In$_4$P$_3$Sb (Pmm2) by HSE12s => volume 27.7 Å³ per atom
Al$_2$S$_2$Se (Immm) by PBEsol => transverse speed of sound in a polycrystal 3.724 km/s, elastic Debye temperature 459.3 K
Cd4Cu (I4/mmm) by r2SCAN => volume 19.2 Å³ per atom
Ba$_2$AgAs (R-3m) by LDA => formation energy -0.62 eV per atom
RuPdZn$_2$ (Fm-3m) by PBEsol => phonon-limited resistivity at 300 K 5.9 μΩ cm
HfZr$_3$Ag$_8$ (Immm) by PET-OMAD-S (machine-learned potential) => formation energy -0.08 eV per atom
Mg$_3$CuAl$_3$Si$_2$ (P-62m) by PBEsol => density of states within about 0.2 eV of the Fermi level 0.303 states/eV per atom, shear modulus (Hill average) 46.32 GPa, Young's modulus (Hill average) 116.4 GPa, elastic constant C11 148.0 GPa, elastic constant C12 52.29 GPa, elastic constant C13 44.57 GPa
TiCu3In4 (P4/mmm) by PBEsol => bulk modulus 100 GPa
NbWSe3Te (P3m1) by rVV10 => bulk modulus 45 GPa
NbW$_2$Mo$_9$ (Immm), biaxially strained by -1.5% in the (010) plane by r2SCAN (remark: without LO-TO splitting) => highest zone-center phonon 278 cm⁻¹
NaLi$_2$LaSb$_2$ (P-3m1) by PBEsol (remark: doubtful) => mean electronic relative permittivity 14.37, long-wavelength refractive index (mean over directions) 3.791
MgBiS$_2$I (C2/m) by HSE06 => bulk modulus 34 GPa
TaNbTi$_2$C$_3$ (R3m) by r2SCAN => volume 11.9 Å³ per atom
K$_2$TlIn$_3$Br$_6$ (C2) by PBEsol => volume 34.8 Å³ per atom
Ba$_3$O$_2$Se (P-3m1) by HSE06 => calculated band gap 2.43 eV
PdCuAl$_2$ (Fm-3m) by PBEsol => volume 13.5 Å³ per atom